OH-terminated amorphous Ta2O5 (4.7 OH nm⁻²), reaction Ru(tmm)(CO)3 → Ru(tmm)(CO)2* + CO (Ru(tmm)(CO)3 = tricarbonyl(trimethylenemethane)ruthenium) at a full inhibitor layer of trimethoxy(propyl)silane (bound by Si(nPr)(OMe)3 + H* → SiC5H13O2* + CH4O; 1.6 per nm²), 1.27 nm² cell; HSE06-D3(BJ)//r²SCAN+rVV10 (remark: not checked against measurements; an unconfirmed saddle; one patch of a glass that a learned potential made; the slab has a lower form); apparent activation energy relative to the separated reactants 1.04 eV; ΔE‡ (from the adsorbed state) 1.78 eV; ΔETS = ETS(with inhibitor) − ETS(without inhibitor), best site on each surface 0.39 eV
OH-terminated amorphous Al2O3 (7.2 OH nm⁻²), reaction [C2H3O2]* + Mo(PhEt)2 → [C2H3O2]Mo(PhEt)* + PhEt (Mo(PhEt)2 = bis(ethylbenzene)molybdenum) at a full inhibitor layer of acetic acid (bound by AcOH + OH* → C2H3O2* + H2O; 5.4 per nm²), 1.11 nm² cell; rev-vdW-DF2//r²SCAN+rVV10 (remark: not checked against measurements; an unconfirmed saddle; one patch of a glass that a learned potential made; the reference layer relaxed to a lower form; the slab has a lower form); apparent activation energy relative to the separated reactants 0.79 eV; ΔE‡ (from the adsorbed state) 1.46 eV
model SiOCH: methylated a-SiO2, 2.8 Si-CH3 nm⁻², 1.4 OH nm⁻², reaction C-H* + RuO4 → C-(RuO4·H)* at a full inhibitor layer of acetic acid (bound by AcOH + OH* → C2H3O2* + H2O; 0.7 per nm²), 1.45 nm² cell; HSE06-D3(BJ)//r²SCAN+rVV10 (remark: not checked against measurements; one patch of a glass that a learned potential made; the slab may have a lower form); apparent activation energy relative to the separated reactants 0.60 eV; ΔE‡ (from the adsorbed state) 1.27 eV; ΔETS = ETS(with inhibitor) − ETS(without inhibitor), best site on each surface 0.00 eV; E(adsorbed products) − E(separated reactants) -1.75 eV
model ruthenium native oxide, disordered RuO2 on Ru(0001), OH density 3.8 per nm², reaction O-[C3H9Si]* + Hf(NMe2)4 → O-Hf(NMe2)3* + [C3H9Si]NMe2 (Hf(NMe2)4 = tetrakis(dimethylamido)hafnium) at a full inhibitor layer of (dimethylamino)trimethylsilane (bound by SiMe3(NMe2) + H* → SiC3H9* + C2H7N; 2.5 per nm²), 1.57 nm² cell; optB88-vdW//r²SCAN+rVV10 (remark: not checked against measurements; a structure isn't fully relaxed; from a constrained structure, not a true saddle; its electronic state is in doubt; one patch of a glass that a learned potential made; the true top may be higher); apparent activation energy relative to the separated reactants 1.51 eV; ΔE‡ (from the adsorbed state) 2.43 eV
bare Cu(111), reaction HfCp(NMe2)3 → Hf(C5H5)(NMe2)2* + NMe2* (HfCp(NMe2)3 = (cyclopentadienyl)tris(dimethylamido)hafnium) at a full inhibitor layer of 3-hexyne (bound by hexyne → C6H9* + ½ H2; 2.7 per nm²), 1.48 nm² cell; optB88-vdW//r²SCAN+rVV10 (remark: not checked against measurements; from a constrained structure, not a true saddle); apparent activation energy relative to the separated reactants 1.80 eV; ΔE‡ (from the adsorbed state) 2.88 eV; ΔETS = ETS(with inhibitor) − ETS(without inhibitor), best site on each surface 2.20 eV
clean (100) surface of TiN, reaction MoO2Cl2 → MoO2Cl* + Cl* at a full inhibitor layer of HCOOH (bound by HCOOH → CHO2* + ½ H2; 5.6 per nm²), less one molecule per cell,, 1.78 nm² cell; r²SCAN+rVV10 (remark: not checked against measurements; from a constrained structure, not a true saddle); apparent activation energy relative to the separated reactants -2.24 eV; ΔE‡ (from the adsorbed state) 0.18 eV; ΔETS = ETS(with inhibitor) − ETS(without inhibitor), best site on each surface 1.71 eV
amorphous HfO2 with 6.7 OH per nm², reaction O-H* + ZrCl4 → O-ZrCl3* + HCl, 1.19 nm² cell; rev-vdW-DF2//r²SCAN+rVV10 (remark: r2SCAN+rVV10 missed its lab check on barriers; one patch of a glass that a learned potential made); apparent activation energy relative to the separated reactants -1.32 eV
Ru (0001), bare, reaction Hf(MeCp)2Me(OMe) → C14H19HfO* + H* (by C-H scission; Hf(MeCp)2Me(OMe) = methoxo(methyl)bis(methylcyclopentadienyl)hafnium) at a full inhibitor layer of pyridine (bound by pyridine → pyridine*; 2.5 per nm²), 1.57 nm² cell; r²SCAN+rVV10 (remark: not checked against measurements; the inhibitors move aside, over an unknown barrier); apparent activation energy relative to the separated reactants 0.39 eV; ΔE‡ (from the adsorbed state) 1.30 eV; ΔETS = ETS(with inhibitor) − ETS(without inhibitor), best site on each surface 2.71 eV; E(adsorbed products) − E(separated reactants) -0.98 eV
a-Si3N4 with 4.3 NH2/nm² and 4.3 NH/nm², reaction N-H* + MoCl5 → N-MoCl4* + HCl at a full inhibitor layer of CF3COOH (bound by CF3COOH + NH2* → C2O2F3* + NH3; 3.4 per nm²), 1.16 nm² cell; optB88-vdW//r²SCAN+rVV10 (remark: not checked against measurements; its edge-sharing tetrahedra may be unusually reactive; one patch of a glass that a learned potential made; the slab has a lower form); apparent activation energy relative to the separated reactants 1.29 eV; ΔE‡ (from the adsorbed state) 2.12 eV; ΔETS = ETS(with inhibitor) − ETS(without inhibitor), best site on each surface 2.31 eV; E(adsorbed products) − E(separated reactants) -0.47 eV; reaction energy between isolated reactants and isolated products -0.22 eV
amorphous WO3 with 4.1 OH per nm² (a model of tungsten's native oxide), reaction O-H* + MoCl5 → O-MoCl4* + HCl at a full inhibitor layer of butanethiol (bound by BuSH + OH* → C4H9S* + H2O; 4.1 per nm²), less one molecule per cell,, 1.46 nm² cell; optB88-vdW//r²SCAN+rVV10 (remark: not checked against measurements; from a constrained structure, not a true saddle; one patch of a glass that a learned potential made; the constraint may raise the top; the true top may be higher); apparent activation energy relative to the separated reactants 0.35 eV; ΔE‡ (from the adsorbed state) 1.90 eV; ΔETS = ETS(with inhibitor) − ETS(without inhibitor), best site on each surface 0.73 eV
W (110), bare, reaction HfCl4 → HfCl3* + Cl* at a full inhibitor layer of 1,2,4-triazole (bound by triazole → C2H3N3*; 2.7 per nm²), less one molecule per cell,, 1.48 nm² cell; rev-vdW-DF2//r²SCAN+rVV10 (remark: not checked against measurements; an unconfirmed saddle); apparent activation energy relative to the separated reactants -2.89 eV; ΔE‡ (from the adsorbed state) 0.15 eV; ΔETS = ETS(with inhibitor) − ETS(without inhibitor), best site on each surface -0.27 eV
amorphous InGaZnO4 with 6.9 OH per nm², reaction O-H* + Hf(NMe2)4 → O-Hf(NMe2)3* + HNMe2 (Hf(NMe2)4 = tetrakis(dimethylamido)hafnium) at a full inhibitor layer of butanethiol (bound by BuSH + OH* → C4H9S* + H2O; 5.2 per nm²), 1.16 nm² cell; HSE06-D3(BJ)//r²SCAN+rVV10 (remark: not checked against measurements; from a constrained structure, not a true saddle; one patch of a glass that a learned potential made; the slab has a lower form); apparent activation energy relative to the separated reactants 4.63 eV; ΔE‡ (from the adsorbed state) 5.36 eV; ΔETS = ETS(with inhibitor) − ETS(without inhibitor), best site on each surface 6.59 eV
BPSG with an atomic ratio B:P:Si = 3:2:14 (modeled as Si28B6P4O75), reaction B-O + NH3 → B-NH2 + H-O of one molecule with one B-O bond, at one 1.35 Å bond picked as typical, with the attacked B bonded to 3 O, and the leaving O to 1 B and 1 Si at an angle of 149° to the bond; PBE0-D3(BJ) on r²SCAN+rVV10 geometries (remark: barely checked against measurements; the glass is a bond-switching model; probably about 0.2 eV too low, to judge by coupled cluster on molecules); energy of the activated complex relative to the free gas and the bare glass 1.03 eV
amorphous TiO2 with 4.1 OH per nm², reaction O-H* + HfCl4 → O-HfCl3* + HCl at a full inhibitor layer of butylphosphonic acid (bound by BuPO3H2 + OH* → PC4H10O3* + H2O; 3.4 per nm²), less one molecule per cell,, 1.46 nm² cell; r²SCAN+rVV10 (remark: not checked against measurements; from a constrained structure, not a true saddle; one patch of a glass that a learned potential made; the products lie above the transition state; the reference layer relaxed to a lower form); apparent activation energy relative to the separated reactants 0.52 eV; ΔETS = ETS(with inhibitor) − ETS(without inhibitor), best site on each surface 1.99 eV
organosilicate glass (SiCOH) with two methyl groups to three Si (modelled as Si27C18O45H54), reaction Si-O + CH3OH → Si-OCH3 + H-O of one molecule with one Si-O bond, at one 1.63 Å bond picked for a low transition state and for a low product, with the attacked Si bonded to 4 O, and the leaving O to 2 Si at an angle of 126° to the bond; r²SCAN+rVV10 (remark: barely checked against measurements; the glass is a bond-switching model; probably about 0.2 eV too low, to judge by coupled cluster on molecules); energy of the activated complex relative to the free gas and the bare glass 0.70 eV; activation barrier ΔE‡ referenced to the molecule's most stable precursor state at the bond 1.28 eV
clean C54-TiSi2(001) surface, reaction HfCp2Me2 → Hf(C5H5)Me2* + C5H5* (HfCp2Me2 = bis(cyclopentadienyl)dimethylhafnium), 1.57 nm² cell; RPBE//r²SCAN+rVV10 (remark: r2SCAN+rVV10 missed its lab check on barriers; other bonds change too; the saddle may be that of another motion; the slab has a lower form); apparent activation energy relative to the separated reactants 1.06 eV
Pt (111), bare, reaction [C6H15O3Si]* + Hf(NMe2)4 → NMe2* + [C6H15O3Si]Hf(NMe2)3* (Hf(NMe2)4 = tetrakis(dimethylamido)hafnium) at a full inhibitor layer of trimethoxy(propyl)silane (bound by Si(nPr)(OMe)3 → SiC6H15O3* + ½ H2; 1.8 per nm²), 1.67 nm² cell; rev-vdW-DF2//r²SCAN+rVV10 (remark: not checked against measurements; an unconfirmed saddle); apparent activation energy relative to the separated reactants 0.58 eV; ΔE‡ (from the adsorbed state) 1.18 eV
hydrogenated a-SiC containing 42 atom % H (Si40C44H60 supercell), reaction Si-C + H2 → Si-H + H-C of one molecule with one Si-C bond, at one 1.97 Å bond picked for a low transition state, with the attacked Si bonded to 3 C and 1 Si, and the leaving C to 2 H and 2 Si at angles of 103°, 110° and 130° to the bond; rev-vdW-DF2 on r²SCAN+rVV10 geometries (remark: barely checked against measurements; the glass is a bond-switching model; other bonds change too; probably about 0.2 eV too low, to judge by coupled cluster on molecules); energy of the activated complex relative to the free gas and the bare glass 2.00 eV; activation barrier ΔE‡ referenced to the molecule's most stable precursor state at the bond 1.21 eV
organosilicate glass (SiCOH) with CH3/Si = 1/3 (Si30C10O55H30 model), reaction Si-CH3 + HCl → Si-Cl + CH4 of one molecule with one Si-CH3 bond, at one 1.84 Å bond picked for a low transition state, with the attacked Si bonded to 3 O and 1 C, and the leaving C to 3 H and 1 Si at angles of 110°, 111° and 112° to the bond; r²SCAN+rVV10 (remark: barely checked against measurements; the glass is a bond-switching model; probably about 0.2 eV too low, to judge by coupled cluster on molecules); energy of the activated complex relative to the free gas and the bare glass 1.56 eV; activation barrier ΔE‡ referenced to the molecule's most stable precursor state at the bond 1.96 eV
hydrogenated amorphous silicon carbonitride (a-SiCN:H, 39 at.% H, Si36N22C28H54 cell), reaction Si-C + HCl → Si-Cl + H-C of one molecule with one Si-C bond, lowest found in a search over such bonds; r²SCAN+rVV10 (remark: barely checked against measurements; the glass is a bond-switching model; probably about 0.2 eV too low, to judge by coupled cluster on molecules; the molecule may have easier ways to react); energy of the activated complex relative to the free gas and the bare glass -0.07 eV
clean Si(001) 2×1, reaction PH3(g) → PH2* + H* (dissociative adsorption) at neighbouring atoms of two dimers in one row (bare Ge and bare Ge), 2.36 nm² cell; RPBE//r²SCAN+rVV10 (remark: r2SCAN+rVV10 missed its lab check on barriers; a higher saddle may lie on the way; the path was followed in a higher electronic state); TS energy vs. separated reactants 0.42 eV; energy barrier of the reverse step 1.07 eV